Computed values

With DFT (PBE), we obtain for orthorhombic InGa₃AlN₅ [Imm2, No. 44] a me* of 0.14 m₀. Calculations on orthorhombic Ba₂CaSn₃O₉ [Cmmm, No. 65] with DFT (LDA) yield a me* of 0.16 m₀. With GLLB-SC, we obtain for trigonal Ga₂PAs [P3m1, No. 156] (ε_biax = +4.5% in the (0001) plane, all other strains zero) a me* of 0.05 m₀. With DFT (PBEsol), we obtain for willemite-II Si3N4 [I-43d] (+3% uniaxial strain along [001]) (remark: doubtful) a me* of 0.58 m₀. Experiment gives Si3N4 (amorphous) an electron mass of 0.5 m_e (film, approximate value). With DFT (r2SCAN), we obtain for monoclinic K₂SnCl₆ (ε_biax = +2.4% in the (010) plane, all other strains zero) a me* of 0.85 m₀. Calculations on tetragonal TiSiO₄ [P-42₁m, No. 113] with DFT (PBE) yield a me* of 2.18 m₀. Calculations on tetragonal RbLaSn₂O₆ [P4/mmm, No. 123] ((100)-plane biaxial strain: +0.75%) with DFT (PBEsol) yield a me* of 0.19 m₀. Calculations on Mg4SeTe3 [P3m1] with DFT (PBE) yield a me* of 0.20 m₀. Calculations on monoclinic W₄S₃Se₄Te [Cm, No. 8] (-0.8% uniaxial deformation along [010]) with GFN1-xTB (tight binding) (remark: doubtful) yield a me* of 0.60 m₀. With DFT (PBEsol), we obtain for triclinic InGa₃Al₂P₂As₄ [P1, No. 1] (uniaxial strain ∥ [100]: +2%, transverse dimensions constant) a me* of 0.07 m₀. With DFT (PBE), we obtain for Ba3SrZr2O8 [Amm2] (+3% uniaxial strain along [001], other dimensions held) (remark: doubtful) a me* of 0.54 m₀. With DFT (LDA), we obtain for rock-salt RbBr [Fm-3m] a me* of 0.35 m₀. Calculations on orthorhombic Ga₃PAs₂ [Pmm2, No. 25] ((100)-plane biaxial strain: +2%) with DFT (PBEsol) yield a me* of 0.04 m₀. With PBE+U, we obtain for trigonal Cu₂AlGaO₄ [P-3m1, No. 164] a me* of 0.44 m₀. With DFT (PBEsol), we obtain for monoclinic Cu₂ScAlO₄ [C2/m, No. 12] a me* of 0.66 m₀. Calculations on orthorhombic Sn₅Ge₃O₈ [Imm2, No. 44] ((001)-plane biaxial strain: +2.25%) with DFT (r2SCAN) yield a me* of 0.27 m₀. With DFT (PBEsol), we obtain for monoclinic GaAl₃N₄ [C2/m, No. 12] ((001)-plane biaxial strain: +2%) a me* of 0.27 m₀. With DFT (r2SCAN), we obtain for Cd3HgZnSe5 [Cc] a me* of 0.07 m₀. With DFT (PBE), we obtain for 21R-SiC (+3% uniaxial deformation along [1-100]) a me* of 0.42 m₀. When unstrained SiC (alpha, wurtzite, P63mc) is measured, the electron mass is 0.6 m_e (300 K). Calculations on orthorhombic InGaSTe [Pmn2₁, No. 31] (-1.5% uniaxial deformation along [100]) with revPBE+D3(BJ) (remark: doubtful) yield a me* of 0.25 m₀. With DFT (PBE), we obtain for orthorhombic HfTi₃O₈ [Cmmm, No. 65] (-1% uniaxial deformation along [100]) (remark: doubtful) a me* of 1.08 m₀. Calculations on Na2SnAs2 [Ibam] with DFT (PBEsol) yield a me* of 0.53 m₀. Calculations on orthorhombic SiO₂ [Fddd, No. 70] ((001)-plane biaxial strain: -0.5%) with DFT (r2SCAN) yield a me* of 0.52 m₀. In experiments on SiO2 (amorphous), the electron mass is 0.5 m_e (film, tunnelling effective mass, thermally grown thin oxide, Fowler-Nordheim tunnelling). Calculations on tetragonal Pb₂HfZrO₆ [I4mm, No. 107] with DFT (PBEsol) yield a me* of 0.32 m₀.